Simulation summary

HSE06+rVV10 on r2SCAN+rVV10 geometries run on single Ag atom on free-standing 1L 1H-MoS2 with one S vacancy in the upper face at ε = +4% (biaxial tension) (remark: the same calculation in r2SCAN+rVV10 missed its lab check) finished: E_bind at the most favourable binding site, free-atom reference, positive when bound = 3.13 eV, penetration transition-state energy vs. free atom = 0.13 eV, ΔE_min (ref. adatom on pristine sheet) = -1.94 eV, energy difference between the penetration transition state and an adatom on the pristine sheet, positive if the transition state is higher = 1.32 eV